Calculated properties

Calculations on B on In's site in ZnInGaO4 (R3m) (ordered model, neutral, B relaxed off the site, like an interstitial beside a vacancy, 1e20 defects/cm³, 300 K, relaxation-time approximation) with PBEsol (partly with r2SCAN force constants) + T-matrix and Boltzmann transport (remark: the same calculation in r2SCAN missed its lab check; the real, disordered material conducts heat much less well) yield a mean free path below which phonons carry 50% of the heat of 200 nm.